HSE06-D3(BJ)//r2SCAN+rVV10 with a CCSD(T) cluster correction gives the reaction B2H6(g) → BH3* + BH3(g) (dissociative adsorption) at two bonded surface atoms (bare Si and bare Si) on otherwise hydrogen-terminated Si(110) surface (1.25 nm² cell) (remark: r2SCAN+rVV10 missed its lab check on barriers; the products lie above the transition state; the saddle covers only part of the step) an activation barrier (from the adsorbed state) of 0.42 eV, a transition-state energy (relative to the separated reactants) of 0.14 eV and an overall barrier (largest rise from any state to a later one, desorption included) of 0.45 eV. HSE06-D3(BJ)//r2SCAN+rVV10 gives the reaction PH3(g) → PH2* + H* (dissociative adsorption) at two atoms of one trimer (bare As and bare As) on GaAs(111)B-2×2 free of foreign adsorbates (1.66 nm² cell) (remark: r2SCAN+rVV10 missed its lab check on barriers) an activation barrier (from the adsorbed state) of 1.62 eV, a transition-state energy (relative to the separated reactants) of 1.23 eV, a reverse barrier of 1.44 eV and an overall barrier (largest rise from any state to a later one) of 1.62 eV. B2GP-PLYP-D3(BJ)//ωB97X-D3(BJ) gives the gas-phase dissociative electron attachment e⁻ + BCl2(OPh) → BCl(OPh)⁻ + Cl (remark: not checked against measurements) a thermochemical threshold energy at 0 K of 4.02 eV. scalar-relativistic Hartree-Fock predicts that the isolated neutral P–Sc diatomic system (lowest electronic state found, relative to the separate atoms) (remark: not checked against measurements) has an interaction energy (0.15 Å apart) of 10967.0 eV, an interaction energy (0.2 Å apart) of 6286.6 eV, an interaction energy (0.25 Å apart) of 3997.2 eV, an interaction energy (0.3 Å apart) of 2753.3 eV, an interaction energy (0.35 Å apart) of 1893.0 eV and an interaction energy (0.4 Å apart) of 1333.0 eV. optB86b-vdW on r2SCAN geometries predicts that Ni impurity in MoSi₂ [I4/mmm, #139] (rich limits set by the pure elements or spontaneous vacancies, ignoring other compounds) (remark: not checked against measurements; may not be converged with the cell's size; this route is in doubt) has an equilibrium activation energy of diffusion as an interstitial, from its most stable site (Mo-rich) of 4.28 eV and an equilibrium activation energy of diffusion as an interstitial, from its most stable site (Si-rich) of 4.35 eV. a collision-limit estimate on PBE0-D3(BJ) gives the gas-phase reaction Pt(C5Me5)Me3 → PtMe3 + C5Me5 (remark: not checked against measurements) a log10 of an upper bound on the high-pressure rate constant in s⁻¹ (200 °C) of -11.3, a log10 of an upper bound on the high-pressure rate constant in s⁻¹ (300 °C) of -5.6 and a log10 of an upper bound on the high-pressure rate constant in s⁻¹ (400 °C) of -1.6. LAK on r2SCAN geometries predicts that an O atom (bonded to 2 Ga and 2 Zn; 3.20 Å from the defect) at an O vacancy (charge +2; the missing O was bonded to 1 In, 1 Ga and 1 Zn; nearest metals Zn at 2.4 Å, In at 2.5 Å, Ga at 2.8 Å, Zn at 3.1 Å and Zn at 3.3 Å) in a-InGaZnO (In:Ga:Zn = 1:3:2) (remark: such values missed their lab check; a learned potential made the glass) has a quadrupole coupling C_Q of ¹⁷O of 1.98 MHz. r2SCAN with semicore states predicts that an In atom (bonded to 5 O at 2.10 to 2.20 Å) in amorphous In2O3 (defect-free, quenched sample 1) (remark: such values missed their lab check, which had only other elements; a learned potential made the glass) has a quadrupole coupling C_Q of ¹¹⁵In of 199 MHz. scalar-relativistic r2SCAN predicts that an isolated pair of neutral Ar and Tl atoms (lowest electronic state found, spin-unrestricted) has a net number of unpaired spins (0.7 Å apart) of 1, a net number of unpaired spins (0.8 Å apart) of 1, a net number of unpaired spins (0.9 Å apart) of 1, a net number of unpaired spins (1 Å apart) of 1, a net number of unpaired spins (1.1 Å apart) of 1 and a net number of unpaired spins (1.2 Å apart) of 1. optB88-vdW//rev-vdW-DF2 predicts that the dissociation of adsorbed NH₃ into adsorbed NH₂ and H on O-precovered Ru(0001) (11.8 O atoms per nm²) (1.02 nm² cell) (remark: not checked against measurements) has a reaction energy (each species adsorbed separately) of 1.43 eV. r2SCAN+rVV10 predicts that the reaction C3H7O* → C3H6 + O* + H* at a full inhibitor layer of isopropanol (bound by iPrOH + OH* → C3H7O* + H2O; 5.0 per nm²) on a-HfO₂ with a surface OH coverage of 6.7 per nm² (1.19 nm² cell) (remark: one patch of a glass that a learned potential made) has a length of the new H-O bond in the product of 0.96 Å. r2SCAN ΔSCF on r2SCAN+rVV10 geometries gives a C atom (bonded to 2 O and C) of intact adsorbed acetic acid on amorphous InGaZnO4 with 6.9 OH per nm² (coverage 0.86 per nm²) (remark: its lab check passed, but had no case like this; one small patch, and a learned potential made the glass; the surface is metastable, as it has a lower form; less sure, as electrons probably drifted into a level that the hole pulls down) a core-level C 1s binding energy (from the vacuum level of the adsorbate-free surface, calibrated to one measured line) of 294.14 eV. RPBE + dilute-defect thermodynamics with r2SCAN vibrations predicts that a zirconium vacancy defect in Zr₄Al₃ [P6/mmm, #191] (site of multiplicity 2 and symmetry -6m2) (remark: the same calculation in r2SCAN missed its lab check on diffusion in compounds) has a log10 of the equilibrium concentration per lattice site at 400 °C (stoichiometric crystal) of -25.2, a log10 of the equilibrium concentration per lattice site at 400 °C (0.2 at.% excess Al) of -22.3 and a log10 of the equilibrium concentration per lattice site at 400 °C (0.2 at.% excess Zr) of -28.2. r²SCAN predicts that a nitrogen–hydrogen defect pair (N_{Se}–Hᵢ) in ZnSe (charge 0, C3v symmetry, local vibrational mode: the highest of 4, mainly a stretch of N-H) has an isotope shift of the harmonic wavenumber (D in place of the defect's H) of -905.5 cm-1, a harmonic H/D wavenumber ratio (D in place of the defect's H) of 1.370 and an isotope shift of the harmonic wavenumber (¹⁵N in place of ¹⁴N at the defect's N) of -7.1 cm-1. ωB97M-V//ωB97X-D3(BJ) predicts that the gas-phase dissociation ZnEtF⁻ → ZnEt + F⁻ (remark: not checked against measurements; the ion is at best metastable; a dipole-bound anion wouldn't show in this basis) has a dissociation energy at 0 K of 2.12 eV. PBE0-D3(BJ) predicts that gaseous GeMe2 (remark: a structure keeps a stray imaginary mode) has a dipole moment of 0.82 D, a HOMO energy of -6.09 eV, a calculated HOMO-LUMO gap of 3.90 eV, a zero-point energy of 184.5 kJ/mol, a standard entropy at 298 K of 311 J/(mol K) and a harmonic wavenumber of the strongest infrared band of 538 cm-1.